Computed values

amorphous mixed oxide of indium, gallium and zinc in the atomic proportions 2:1:1, O atom (bonded to 2 In, 1 Ga and 1 Zn at 1.87 to 2.24 Å), defect-free, melt-quenched sample 7; LAK on r2SCAN geometries (remark: such values missed their lab check; a learned potential made the glass); ¹⁷O quadrupolar coupling constant C_Q: -2.54 MHz
gaseous Ta(OMe)3, name: trimethoxotantalum; binary-encounter-Bethe (BEB) theory on Hartree-Fock orbitals with an ωB97M-V threshold (remark: not checked against measurements; Hartree-Fock's electronic state may differ from DFT's); total electron-impact ionization cross section at 50 eV: 17.2 Å²; total electron-impact ionization cross section at 70 eV: 18.3 Å²; total electron-impact ionization cross section at 100 eV: 18.0 Å²; total electron-impact ionization cross section at 200 eV: 14.6 Å²; total electron-impact ionization cross section at 500 eV: 8.76 Å²; total electron-impact ionization cross section at 1000 eV: 5.36 Å²
conversion of TaI$_2$* + H* to TaI* + HI* on the N termination of ε-TaN(10$\bar{1}$1); RPBE//rev-vdW-DF2 (remark: no saddle, and the path may rise further); E$_a$ along the proposed path (from separately adsorbed reactants): 2.55 eV
calcium-doped ZrO$_2$ in the polar Pca2_1 phase, Ca on 3.12% of cation sites with compensating V_O on 1.56% of O sites, at zero stress, single quasirandom Zr$_{31}$CaO$_{63}$ supercell without domain walls, tensor axes: 1 long axis, 3 along P (P = 0 in fluorite); r2SCAN+rVV10 (remark: not checked against measurements); elastic modulus C11: 362 GPa; elastic modulus C22: 373 GPa; elastic modulus C33: 370 GPa; elastic modulus C23: 124 GPa; elastic modulus C13: 113 GPa; elastic modulus C12: 145 GPa
3C-GaP, tungsten in an interstitial position; G0W0 from r2SCAN + r2SCAN relaxation energies (remark: a lower state may be missing; spin-orbit coupling matters here, and is left out; less sure for a partly filled d or f shell; not converged with the cell's size; not checked against measurements); (+/0) defect level above the top of the valence band: 1.15 eV
amorphous mixed oxide of indium, gallium and zinc in the atomic proportions 4:1:1, O atom (bonded to 4 In at 2.05 to 2.46 Å), defect-free, melt-quenched sample 2; r²SCAN (remark: such values missed their lab check; a learned potential made the glass); ¹⁷O quadrupolar coupling constant C_Q: -2.63 MHz; asymmetry parameter η of the electric field gradient tensor: 0.45
NH$_2$N adsorbate on Ru(10$\bar{1}$5); r2SCAN+rVV10//rev-vdW-DF2 (remark: the same calculation in rev-vdW-DF2 missed its lab check); E$_{form}$ using NH$_3$ gas and H$_2$ gas as references: 0.49 eV
ZrO$_2$ (polar orthorhombic, No. 29) doped with Nb on 12.5% of cation sites and N on 6.25% of anion sites, at zero stress, single quasirandom Zr$_{28}$Nb$_4$O$_{60}$N$_4$ supercell without domain walls, tensor axes: 1 long axis, 3 along P (P = 0 in fluorite); r²SCAN (remark: not checked against measurements); elastic modulus C44: 84 GPa; elastic modulus C55: 81 GPa; elastic modulus C66: 117 GPa